{"compound": "BaAu₂GeS₄", "space_group": "I222, no. 23", "method": "DD-r2SCANH with spin-orbit coupling", "theoretical band gap [eV]": 2.04}
{"compound": "MgNiIr₅CdB₂", "space_group": "P4₂/mnm, no. 136", "system": "(110) slab", "method": "r2SCAN", "work function [eV]": 4.75}
{"compound": "PtV₂O₆", "space_group": "P1̄, no. 2", "method": "r2SCAN", "atomic volume [Å^3/atom]": 11.7}
{"compound": "Ni₃Pt₆InSn₂Sb₆", "space_group": "Cmcm, no. 63", "method": "r2SCAN", "density ρ [g/cc]": 10.86, "energy relative to the most stable decomposition products [meV/atom]": 189, "cohesive energy of the solid [eV/atom]": 4.30, "density of states at the Fermi level [per eV per atom]": 0.40}
{"compound": "Ag5Ga6O12", "space_group": "Pmmn", "method": "r2SCAN", "density ρ [g/cc]": 6.77, "energy relative to the most stable decomposition products [meV/atom]": 47, "cohesive energy of the solid [eV/atom]": 4.26, "density of states at the Fermi level [per eV per atom]": 0.31}
{"compound": "Ra₃Ba₄O₂(O₂)₅", "space_group": "I4/mmm, no. 139", "method": "HSE06", "theoretical direct band gap [eV]": 3.29, "theoretical band gap in the presence of spin-orbit coupling [eV]": 2.51, "density ρ [g/cc]": 6.78, "energy relative to the most stable decomposition products [meV/atom]": 31}
{"compound": "Li₂SrRuSi", "space_group": "Cmcm, no. 63", "method": "r2SCAN", "K0 [GPa]": 27}
{"compound": "PbZn(BO₃)₂", "space_group": "P2₁/c, no. 14", "method": "HSE06", "theoretical band gap [eV]": 2.53}